Calculated properties

Task: estimate the HSE06 on r2SCAN+rVV10 geometries result for layered hexagonal (held flat) GaN with Mg on 12.5% of the cation sites and Hf on 12.5% of the cation sites (stress-free, one quasi-random Ga36Mg6Hf6N48 cell) (remark: not checked against measurements).
Answer: highest filled level relative to the wurtzite phase's (aligned at the anions) 0.44 eV and lowest empty level relative to the wurtzite phase's (aligned at the anions) 0.08 eV

Task: estimate the harmonic transition-state theory on r2SCAN+rVV10//rev-vdW-DF2 result for CH3C(ads) → CH2C(ads) + H(ads) on TiN(100) with mixed N/Ti termination (remark: the same calculation in rev-vdW-DF2 missed its lab check on barriers; the saddle has no imaginary mode on a rigid slab).
Answer: log10 of the forward rate constant in s⁻¹ (200 °C) 3.1, log10 of the forward rate constant in s⁻¹ (300 °C) 4.7, log10 of the forward rate constant in s⁻¹ (400 °C) 5.8 and log10 of the backward rate constant in s⁻¹ (300 °C, per site at unit coverages) 8.2

Task: estimate the r2SCAN+rVV10 result for the reaction O-H* + AlMe2(OiPr) → O-AlMe(OiPr)* + CH4 (first ligand exchange) on hydroxylated monoclinic HfO2(-111), with 2.3 terminal OH and 2.3 bridging OH per nm² (1.31 nm² surface cell) (remark: this method missed its lab check on barriers).
Answer: activation barrier (from the adsorbed state) 0.66 eV, transition-state energy (relative to the separated reactants) -2.72 eV and reverse barrier (from the adsorbed products) 1.88 eV

Q: What does HSE06 ΔSCF on r2SCAN+rVV10 geometries give for a C atom (in C7H15N2, which has no bond to the surface; bonded to N and 2 C; one of 2 alike) of reacted N,N'-dimethyl-2,4-pentanediimine (enamine) (turned into C7H15N2 (with H from the slab, with no bond to the surface)) on α-cristobalite SiO2(101) with 4.9 single silanols per nm² (coverage 0.61 per nm²) (remark: its lab check passed, but had no case like this; other products may be lower)?
A: The core-level C 1s binding energy (from the vacuum level of the adsorbate-free surface, calibrated to one measured line) is 292.51 eV.

Q: What does transition-state theory on r2SCAN+rVV10 give for the reaction N-H* + Ru(C6H6)(chd) → N-Ru(C6H6)(chd·H)* (Ru(C6H6)(chd) = (benzene)(1,3-cyclohexadiene)ruthenium) at a full inhibitor layer of acetic acid (bound by AcOH + NH2* → C2H3O2* + NH3; 4.3 per nm²) on amorphous Si3N4 film surface with NH2 and NH site densities of 4.3 and 4.3 nm⁻², respectively (1.16 nm² periodic slab, gas held at 10 Pa) (remark: not checked against measurements; a spectator ligand has slipped on or left its metal; its edge-sharing tetrahedra may be unusually reactive; one patch of a glass that a learned potential made; the slab has a lower form; with estimated vibrations)?
A: The Arrhenius activation energy of the reaction from the adsorbed state (250 °C) is 1.99 eV, the log10 of the prefactor of the reaction from the adsorbed state in s⁻¹ (250 °C) is 13.3, the log10 of the rate constant of the reaction from the adsorbed state in s⁻¹ (250 °C) is -5.9, the log10 of the reverse rate constant in s⁻¹ (250 °C) is 11.3 and the log10 of the forward rate per site in s⁻¹, ignoring the reverse reaction (250 °C) is -13.0.

Q: What does LAK ΔSCF on r2SCAN geometries give for a hydroxyl's O at interstitial H (charge +1) in a-InGaZnO4 (low density, 5.53 g/cc) (remark: a learned potential made the glass; without the cell's charged background, about 0.2 eV higher per unit of positive charge; some sites aren't minima in HSE06; some sites include a lasting rearrangement of the glass)?
A: The core-level O 1s binding-energy shift (relative to its element's mean in the defect-free film, mean over 32 sites) is 1.71 eV, the core-level O 1s binding-energy shift (relative to its element's mean in the defect-free film, lowest of 32 sites) is 0.71 eV, the core-level O 1s binding-energy shift (relative to its element's mean in the defect-free film, highest of 32 sites) is 2.68 eV, the core-level O 1s binding-energy shift (relative to its element's mean in the defect-free film, mean over the 5 sites where it's bonded to 1 Ga and 2 Zn) is 2.27 eV, the core-level O 1s binding-energy shift (relative to its element's mean in the defect-free film, mean over the 4 sites where it's bonded to 2 In) is 1.40 eV and the core-level O 1s binding-energy shift (relative to its element's mean in the defect-free film, mean over the 5 sites where it's bonded to 2 In and 1 Zn) is 1.52 eV.

Task: estimate the r2SCAN-D4//ωB97X-D3(BJ) result for the gas-phase reaction of TaCl5 with CH3CH(CH3)OH to form Ta(CH3CH(CH3)O)Cl4 by proton transfer and HCl elimination (remark: the same calculation in ωB97M-V missed its lab check on transition metals' reaction enthalpies).
Answer: reaction enthalpy at 298 K -39.7 kJ/mol

Q: What does DFT (PBEsol) give for the Al vacancy in Cu3Al (space group Pmmn, no. 59) (in the setting with a < b) (remark: not checked against measurements; its lowest form is Cu vacancy plus Cu on Al's site)?
A: The binding energy (positive if they attract) (Cu vacancy and Cu on Al's site) is 0.01 eV.